Simulation summary

At the GFN1-xTB (tight binding) level, W2S3 (tungsten sulfide) in P21/m (under biaxial strain of -0.5% in the (001) plane) shows a density of states within about 0.2 eV of the Fermi level of 0.317 states/eV per atom, an energy relative to the unstrained cell of 0.616 meV/atom and a mean in-plane stress, positive in tension of -0.954 GPa. According to BEEF-vdW, SnZnSe2 (tin zinc selenide) in P3m1 has an energy of formation of -0.5 eV/atom. At the HSE06 level, Sr2PtNiO6 (strontium platinum nickel oxide) in R-3 (under biaxial strain of -1.5% in the (11-20) plane) shows a calculated band gap of 0.6 eV. At the PBEsol level, Ba2Sc2O5 (barium scandium oxide) in Pbam (under 8 GPa) shows a volume of 14 Å³/atom.